Computed values

[r2SCAN+rVV10] clean (110) facet of W, reaction Hf(NMe2)4 → C8H23HfN4* + H* (by C-H scission; Hf(NMe2)4 = tetrakis(dimethylamido)hafnium) at a full inhibitor layer of (3-aminopropyl)triethoxysilane (bound by APTES → SiC7H18NO2* + C2H5O*; 1.3 per nm²), less one molecule per cell,, 1.48 nm² cell (remark: an unconfirmed saddle): atoms-in-molecules (AIM) charge of the reacting W atom at the transition state = 0.28 e, atoms-in-molecules (AIM) charge of the reacting C atom at the transition state = 0.21 e, atoms-in-molecules (AIM) charge of the reacting H atom at the transition state = -0.17 e
[r2SCAN+rVV10] amorphous WO₃ slab with a surface OH density of 4.1 per nm², modeling the native oxide on tungsten, reaction C4H10O3P* + H* → BuPO3H2 at a full inhibitor layer of butylphosphonic acid (bound by BuPO3H2 + OH* → PC4H10O3* + H2O; 1.4 per nm²), 1.46 nm² cell (remark: one patch of a glass that a learned potential made; the reference surface relaxed to a lower form): atoms-in-molecules (AIM) charge of the reacting W atom at the transition state = 3.18 e, atoms-in-molecules (AIM) charge of the reacting H atom at the transition state = 0.67 e